Calculations on a Rb$_{2}$O (100)/RbH (100) junction with r2SCAN+rVV10 with HSE06 band edges yield a valence band offset (Rb$_{2}$O relative to RbH) of 1.12 eV and a conduction band offset (Rb$_{2}$O relative to RbH) of -0.0310 eV.